## non-crystalline InGaZnO4, O atom (bonded to 3 In and 1 Zn at 1.94 to 2.34 Å), defect-free, quenched sample 7
r²SCAN results
remark: such values missed their lab check; a learned potential made the glass; the sign means little, as η is near 1
¹⁷O NMR quadrupolar coupling parameter C_Q: -2.50 MHz
asymmetry η_Q of the quadrupole coupling tensor: 0.95